r2SCAN meta-GGA gives SnPb2MgTe4 (P2/m, No. 10) an average volume per atom of 32.1 Å³/atom. DFT (PBEsol) predicts that AlHg2AgSe4 (I-42m, No. 121) has an average volume per atom of 26.5 Å³/atom. SevenNet-l3i5 (machine-learned potential) predicts that Zn3Pb2MgTe6 (P3m1, No. 156) has an average volume per atom of 35.5 Å³/atom. PET-OMat-S (machine-learned potential) gives Ni5Pt3 (R-3m, No. 166) (at 2.5 GPa) an average volume per atom of 12.8 Å³/atom.